crystal	system	theory	remark	result
short-circuited Mo(110)/wurtzite Al0.75Y0.25N(0001)/Mo(110) capacitor	8 cation planes thick, ordered alloy with zigzag chains of the rarer cation, bcc Mo strained to fit the film, single domain, at the interface that the polarization points away from	r2SCAN+rVV10	not checked against measurements; the electrode is strained by up to 5.1%; an interface reacted	2D density of N(film)···Mo(electrode) close contacts 20.1 per nm²; shortest N(film)–Mo(electrode) distance 2.05 Å; interatomic distance averaged over N(film)···Mo(electrode) contacts 2.34 Å; 2D density of Al(film)···Mo(electrode) close contacts 18.8 per nm²; shortest Al(film)–Mo(electrode) distance 2.74 Å; interatomic distance averaged over Al(film)···Mo(electrode) contacts 3.00 Å
a shorted capacitor of wurtzite GaN (0001) between MoO2-ended SrMoO3(001) electrodes	8 cation planes thick, cubic perovskite SrMoO3 strained to fit the film, abrupt single-domain model, at the interface that the polarization points away from	r2SCAN+rVV10	not checked against measurements	2D density of N(film)···Mo(electrode) close contacts 8.9 per nm²; shortest N(film)–Mo(electrode) distance 1.90 Å; interatomic distance averaged over N(film)···Mo(electrode) contacts 2.19 Å; 2D density of Ga(film)···Mo(electrode) close contacts 11.4 per nm²; shortest Ga(film)–Mo(electrode) distance 2.83 Å; interatomic distance averaged over Ga(film)···Mo(electrode) contacts 3.10 Å